Calculated properties

* GeSSe (62.5% Se) (Pnma), random solid solution: HSE06 calculated band gap 1.5 eV
* Mo0.738Cr0.262Si2 (P6222), random alloy: HSE06 calculated band gap 0.8 eV
* Hg<sub>0.633</sub>Ti<sub>0.367</sub>Se (P1), random solid solution: HSE06 (remark: The cell didn't keep the structure that is given, since its atoms moved up to 3.6 Å from their sites and it was strained by 6%, so its values are those of a distorted form) calculated band gap 0.7 eV
* TiV<sub>3</sub>O<sub>8</sub> (Cm): r²SCAN calculated band gap 0.0 eV
* BaCr0.25Co0.75P2O7 (P-1), random alloy: HSE06 calculated band gap 3.5 eV
* (Bi<sub>0.9585</sub>V<sub>0.0415</sub>)<sub>2</sub>Te<sub>3</sub> (R-3m), random solid solution: HSE06 calculated band gap 0.9 eV
* Zr<sub>0.486</sub>Ce<sub>0.514</sub>O<sub>2</sub> (Fm-3m), random solid solution: HSE06 calculated band gap 3.4 eV
* MgCd3S4 (P-43m): r²SCAN+rVV10 calculated band gap 2.1 eV
* Ge<sub>0.938</sub>Fe<sub>0.062</sub>Se<sub>2</sub> (I-42d), random solid solution: HSE06 calculated band gap 0.3 eV
* orthorhombic perovskite CaCoO<sub>3</sub>: r²SCAN+U calculated band gap 0.0 eV
* GaInSb (11.1% Ga) (F-43m), random solid solution: HSE06 calculated band gap 0.4 eV
* CuGa0.5B0.5Se2 (I-42d), random alloy: HSE06 calculated band gap 2.0 eV